Computed values

When the Si dangling bond with one Ge, one O and one Si neighbour near the interface of HfO₂/SiO₂ on (001)-oriented Si₀.₇₅Ge₀.₂₅ strained to Si (0.6 Å into the Si0.75Ge0.25 from interface 1, the upper (001) face of Si0.75Ge0.25 against SiO2, total charge 0, reaction: Si• + HCl → Si-Cl + H) is calculated with HISS (remark: one path at one site in one model; the molecule starts bonded to another atom; the released atom ends up bonded, not free; an end point may not be fully relaxed; the products have a lower arrangement; not checked against measurements), the ΔE = E_final − E_initial is 0.68 eV.